| formula | symmetry | system | functional | result |
|---|---|---|---|---|
| SiC | P3m1 | +3% equibiaxial strain in (11-20) | WC | energy relative to the unstrained structure 30.95 meV atom⁻¹; average of the two in-plane principal stresses (tension taken as positive) 14.96 GPa |
| MgGeP2 | I-42d | +2% biaxial strain in the (100) plane | DFT (LDA) | energy relative to the unstrained structure 4.956 meV atom⁻¹; average of the two in-plane principal stresses (tension taken as positive) 1.837 GPa |
| w-BN | P6_3mc | +1.2% [1-100] uniaxial strain | DFT-PBEsol | energy relative to the unstrained structure 2.348 meV atom⁻¹; uniaxial stress (tension positive) 10.80 GPa |
| MgHg6Se5Te2 | R3m | -2.4% biaxial strain in the (0001) plane, other dimensions held | DFT-PBEsol | energy relative to the unstrained structure 12.45 meV atom⁻¹; average of the two in-plane principal stresses (tension taken as positive) -2.898 GPa |